Computed values

- C3 Hf2 W1 in P-3m1, no. 164: r²SCAN formation energy -0.76 eV/atom